## Al1 Hf5 Pb2 [I4/mcm]
r2SCAN meta-GGA results
interband ε2 (3 eV): 13
interband ε2 (5 eV): 9.8

## Mn2PaO6 [I4/mmm]
r²SCAN+U results
interband ε2 (0.5 eV): 0.59
interband ε2 (0.75 eV): 1.5
interband ε2 (1 eV): 0.73
interband ε2 (1.25 eV): 0.60
interband ε2 (1.5 eV): 0.72
interband ε2 (2 eV): 2.8

## As2 Mg1 Pd2 Y1 [P63/mmc]
r2SCAN meta-GGA results
interband ε2 (0.5 eV): 26
interband ε2 (0.75 eV): 16
interband ε2 (1 eV): 9.3
interband ε2 (1.25 eV): 6.8
interband ε2 (1.5 eV): 7.8
interband ε2 (2 eV): 9.7

## Sc6Ni2Ge [Immm]
r2SCAN meta-GGA results
interband ε2 (0.5 eV): 69
interband ε2 (0.75 eV): 46
interband ε2 (1 eV): 36
interband ε2 (1.25 eV): 29
interband ε2 (1.5 eV): 23
interband ε2 (2 eV): 18

## Ca4 Ga3 Mg1 [P4/mmm]
r2SCAN meta-GGA results
interband ε2 (0.5 eV): 62
interband ε2 (0.75 eV): 29
interband ε2 (1 eV): 18
interband ε2 (1.25 eV): 14
interband ε2 (1.5 eV): 16
interband ε2 (2 eV): 14

## Sc2 Se4 Zr1 [C2/m]
r2SCAN meta-GGA results
interband ε2 (3 eV): 6.0
interband ε2 (5 eV): 7.2

## Hf2TiNiIr2Al3 [Amm2]
r2SCAN meta-GGA results
interband ε2 (0.5 eV): 17
interband ε2 (0.75 eV): 20
interband ε2 (1 eV): 32
interband ε2 (1.25 eV): 55
interband ε2 (1.5 eV): 35
interband ε2 (2 eV): 24

## Au1 Pt1 Sn4 [P4/mmm]
r2SCAN meta-GGA results
interband ε2 (3 eV): 14
interband ε2 (5 eV): 6.9

## B2 Ce1 Co3 [P6/mmm]
r2SCAN meta-GGA results
interband ε2 (3 eV): 15
interband ε2 (5 eV): 9.3

## S1 Se1 V1 [R-3m]
r²SCAN+rVV10 results
interband ε2 (3 eV): 7.2
interband ε2 (5 eV): 8.1

## Hf4 Si1 Te5 [C2/m]
r²SCAN+rVV10 results
interband ε2 (3 eV): 8.4
interband ε2 (5 eV): 11

## Sc4InS2 [Cmcm]
r2SCAN meta-GGA results
interband ε2 (3 eV): 8.4
interband ε2 (5 eV): 7.0